Calculated properties

He_i at the pure edge dislocation, b = (1/2)⟨110⟩, in cubic rhodium metal (Fm-3m) (slip vector 1/2⟨110⟩ on (111), line sense along ⟨112⟩, one defect per 9.3 Å of dislocation length) was studied in PBEsol (remark: the same calculation in r2SCAN missed its lab check in other metals), where its binding energy to the dislocation (positive if they attract) equals 1.73 eV.
Within r2SCAN, ZrO2:Pr (Pca2₁, 12.5% cation-site substitution, 3.12% of O sites vacant for charge balance) (at zero stress, single quasirandom Zr28Pr4O62 supercell without domain walls, tensor axes: 1 long axis, 3 along P (P = 0 in fluorite)) (remark: not checked against measurements; the polar phase is strongly distorted) is found to have an elastic constant C11 of 287 GPa, an elastic constant C22 of 378 GPa, an elastic constant C33 of 364 GPa, an elastic constant C23 of 130 GPa, an elastic constant C13 of 88 GPa and an elastic constant C12 of 113 GPa.